## InGa2Al2P5 [Cm], (010) surface, 7.8 Å film
HISS results
remark: doubtful: it includes the strain energy of another functional's geometry
surface formation energy: 0.9 J/m^2

## Pd$_2$AgGa, film, in (110) orientation,, ~8 Å thick, outermost Ag replaced by Cu
BEEF-vdW results
work function Φ: 4.8 eV

## L12 PdCu$_3$ [Pm$\bar{3}$m], Bi-on-Cu substitution, site fraction 1/24
LDA results
near-Fermi-level density of states (DOS, window half-width ≈ 0.4 eV): 0.294 states/eV per atom

## Mn3Fe5 [R-3m], (11-20) surface, 4.8 Å film
PBEsol results
remark: doubtful
near-Fermi-level density of states (DOS, window half-width ≈ 0.2 eV): 1.230 states/eV per atom
spin polarisation in the vicinity of the Fermi level: -9.35 %
largest atomic spin magnetic moment: 2.880 μB

## SrPdIn4 [P21/m], La substituting for Sr, 1 in 4
PBEsol results
energy of substitution: -0.5 eV

## monoclinic Ti$_4$TaAl$_5$ (110) [P2/m], 7.7-Å-thick slab
v2-sregTM results
calculated energy gap: 0.0 eV

## tetragonal ZrCoBC (100) [P4/nmm], 10.1-Å-thick slab
r2SCAN results
surface formation energy: 3.0 J/m^2

## rhombohedral K$_2$PbHgCl$_6$ [R3], Ba-on-K substitution (site 2 of 2), site fraction 1/6
DD-RSH-CAM results
remark: doubtful
calculated widest band gap in the vicinity of the Fermi level: 2.066 eV

## tetragonal BaRuRhP$_2$ (100) [I$\bar{4}$m2], 7.9-Å-thick slab
r2SCAN results
work function Φ: 4.1 eV

## monoclinic SrPdGa$_2$Si [C2]
HISS results
calculated energy gap: 0.0 eV

## PtTe5 [P2/m], (100) surface, 20.4 Å film
r2SCAN results
calculated energy gap: 0.0 eV

## tetragonal SrPbSn$_2$O$_6$ [I$\bar{4}$2m]
MACE-MPA-0 (machine-learned potential) results
Γ-point frequency of the computational cell's topmost phonon branch: 670.8 cm^-1

## orthorhombic Ta$_4$B$_7$P [Pmm2], intermediate defect pair
r2SCAN results
minimum distance between the two phosphorus atoms: 3.129 Å

## Ti2Co5Ag3 [P3m1]
MS1 results
remark: doubtful: it includes the strain energy of another functional's geometry
E$_f$: 0.2 eV atom⁻¹

## monoclinic AuAg$_2$Sn$_4$ [C2/m]
r2SCAN results
closest atom–atom distance: 2.799 Å

## monoclinic ScBi$_3$O$_6$ [P2$_1$/c]
OFR2 results
effective mass of electrons: 0.53 m_e

## ilmenite-type magnesium metasilicate, Nb-on-Si substitution, site fraction 1/8
r2SCAN results
cell parameter a: 4.813 Å
cell length c: 13.60 Å
average of the 6 shortest interatomic distances from the doping site: 2.020 Å
ΔV$_{atom}$/V$_{atom}$: 3.779 %

## orthorhombic CdHgSeTe (110) [Pmc2$_1$], 7.7-Å-thick slab
HSE06 results
average distance from each atom to its closest neighbor: 2.643 Å
distance between the top and bottom atomic planes of the slab: 5.920 Å
closest atom–atom distance: 2.537 Å

## tetragonal Hf$_2$IrNi$_3$Si$_4$ [P$\bar{4}$m2], Al-on-Ni substitution (8-fold site), site fraction 1/12
optB88-vdW results
remark: doubtful: it includes the strain energy of another functional's geometry
energy of substitution: 0.7 eV

## orthorhombic Sc$_4$PS$_2$ [Cmcm]
MACE-MPA-0 (machine-learned potential) results
Voigt–Reuss–Hill shear modulus: 46.28 GPa
Hill Young's modulus E$_H$: 120.5 GPa
Γ-point frequency of the computational cell's topmost phonon branch: 377.7 cm^-1
isotropic Poisson ratio (VRH): 0.302
polycrystalline longitudinal elastic wave velocity v$_l$: 6.850 km s⁻¹
polycrystalline shear wave velocity: 3.647 km s⁻¹

## monoclinic NbMo$_5$ [C2/m], W-on-Nb substitution, site fraction 1/6
HSE06 results
remark: doubtful
energy of substitution: 0.2 eV

## Ni2SeS3 [P-3m1], sheet, 1 layer
PBEsol+DMFT results
largest long-lived d-shell local moment in the paramagnetic state: 0.041 μB
largest instantaneous d-shell moment m$_{inst}$: 1.108 μB

## orthorhombic PdZn$_5$ (110) [Amm2], 4.6-Å-thick slab
rev-vdW-DF2 results
work function Φ: 4.7 eV

## Ba$_4$Mg$_5$Y, film, in (110) orientation,, ~12 Å thick, indexed on the ordered crystal's axes, outermost Ba replaced by Ca
vdW-DF2 results
near-Fermi-level density of states (DOS, window half-width ≈ 0.2 eV): 1.062 states/eV per atom

## tetragonal Mg$_4$YPt$_2$ [P4$_2$/mnm]
r2SCAN+SOC results
near-Fermi-level density of states (DOS, window half-width ≈ 0.4 eV): 0.501 states/eV per atom

## orthorhombic GaAlP$_2$ [Pmm2]
r2SCAN results
cell parameter a: 3.866 Å
unit-cell parameter b: 11.60 Å
cell length c: 5.465 Å

## tetragonal Ti$_2$Pd$_3$Ag (101) [P4/mmm], 11.0-Å-thick slab
r2SCAN results
remark: doubtful: it includes the strain energy of another functional's geometry
surface formation energy: 1.8 J/m^2

## RuNi [P3m1], Cu substituting for Ni (site 3 of 4), 25% Cu
optB88-vdW results
near-Fermi-level density of states (DOS, window half-width ≈ 0.4 eV): 1.181 states/eV per atom

## tetragonal LuCu$_2$Si$_2$ (100) [I4/mmm], 5.8-Å-thick slab
rev-vdW-DF2 results
remark: doubtful
near-Fermi-level density of states (DOS, window half-width ≈ 0.2 eV): 0.491 states/eV per atom

## LaYIr2P2O2 [P4mm]
HSEsol results
near-Fermi-level density of states (DOS, window half-width ≈ 0.4 eV): 0.234 states/eV per atom

## CoNiGe, film, in (10$\bar{1}$0) orientation,, ~11 Å thick, indexed on the ordered crystal's axes, outermost Co replaced by Ir
HSE06 results
remark: doubtful
work function Φ: 4.8 eV

## orthorhombic In$_2$Ga$_3$P$_5$ [Imm2]
r2SCAN results
volume: 22 Å3/atom